First-principles data

* W2O4(P2O7) (Pnma, #62): r2SCAN+rVV10 mean surface energy of the equilibrium shape 0.50 J/m², flatness of the equilibrium shape 1.05
* CuAl5S8 (F-43m): r2SCAN+rVV10 mean surface energy of the equilibrium shape 0.63 J/m², share of the equilibrium shape on its main form of face 93 %, flatness of the equilibrium shape 1, elongation of the equilibrium shape 1, formation energy of a 5 nm particle -1.103 eV per atom
* Fe4SnSe9 (P-1): r2SCAN+rVV10 mean surface energy of the equilibrium shape 0.51 J/m², share of the equilibrium shape on its main form of face 67 %, flatness of the equilibrium shape 3.5, elongation of the equilibrium shape 1.18, sphericity of the equilibrium shape 0.67, formation energy of a 5 nm particle -0.231 eV per atom
* Cu6SnWSe8 (F-43m, #216): r2SCAN+rVV10 mean surface energy of the equilibrium shape 0.44 J/m², share of the equilibrium shape on its main form of face 100 %, flatness of the equilibrium shape 1, elongation of the equilibrium shape 1, sphericity of the equilibrium shape 0.90, formation energy of a 5 nm particle -0.269 eV per atom
* Ti9O17 (Cm): DFT-r2SCAN mean surface energy of the equilibrium shape 0.60 J/m², share of the equilibrium shape on its main form of face 57 %, flatness of the equilibrium shape 2.37, elongation of the equilibrium shape 1.35, sphericity of the equilibrium shape 0.74, formation energy of a 5 nm particle -3.184 eV per atom
* type-II clathrate Si (Fd-3m): DFT-r2SCAN mean surface energy of the equilibrium shape 1.17 J/m², share of the equilibrium shape on its main form of face 34 %, flatness of the equilibrium shape 1, elongation of the equilibrium shape 1, sphericity of the equilibrium shape 0.98, formation energy of a 5 nm particle 0.292 eV per atom; vs measured: Si (phase not stated): surface energy 1.8 J/m² (single crystal, 77 K, fracture surface energy, in liquid N2, cleavage fracture)
* Na3TaTe4 (Pmn21): r2SCAN+rVV10 mean surface energy of the equilibrium shape 0.26 J/m², flatness of the equilibrium shape 1.18
* La6Sn2C (Fm-3m, #225), face: (1 0 0): DFT-r2SCAN mean surface energy of the equilibrium shape 0.72 J/m², flatness of the equilibrium shape 1, elongation of the equilibrium shape 1, formation energy of a 5 nm particle -0.408 eV per atom, share of the equilibrium shape on {100} 15 %
* KTa8B2Te8 (Cm, #8): DFT-r2SCAN mean surface energy of the equilibrium shape 0.12 J/m², share of the equilibrium shape on its main form of face 41 %, flatness of the equilibrium shape 1.58, elongation of the equilibrium shape 7.19, formation energy of a 5 nm particle -0.566 eV per atom
* Sc7Hg4B12 (P-3m1, #164): DFT-r2SCAN mean surface energy of the equilibrium shape 0.75 J/m², share of the equilibrium shape on its main form of face 73 %, flatness of the equilibrium shape 5.49, elongation of the equilibrium shape 1, formation energy of a 5 nm particle -0.605 eV per atom
* RbHf6N8 (P2/m, #10): DFT-r2SCAN mean surface energy of the equilibrium shape 0.62 J/m², share of the equilibrium shape on its main form of face 71 %, flatness of the equilibrium shape 5.09, elongation of the equilibrium shape 1.03, sphericity of the equilibrium shape 0.58, formation energy of a 5 nm particle -1.599 eV per atom
* rutile cobalt dioxide, face: (0 0 1): DFT-r2SCAN mean surface energy of the equilibrium shape 1.43 J/m², share of the equilibrium shape on its main form of face 52 %, flatness of the equilibrium shape 1, elongation of the equilibrium shape 1.29, sphericity of the equilibrium shape 0.90, formation energy of a 5 nm particle -1.015 eV per atom